Cu on Mg's site in MgZnO2 (space group Pmc21) (an ordered alloy) was studied in r2SCAN with HSE06 band edges (remark: such peaks were too low in GaN; this method missed its lab check on levels), where its emission peak if radiative (electron capture at charge +1) equals 1.89 eV.
Within r2SCAN with HSE06 band edges + a polaron self-interaction correction, Ba on Al's site in YAG (Y3Al5O12) (space group Ia-3d) (on the 24d site with 4 O neighbours at a mean 1.77 Å) (remark: a lower state may be missing; a charge may not be stable; such peaks were too low in GaN; this method missed its lab check on levels) is found to have an emission peak if radiative (electron capture at charge 0) of 2.63 eV.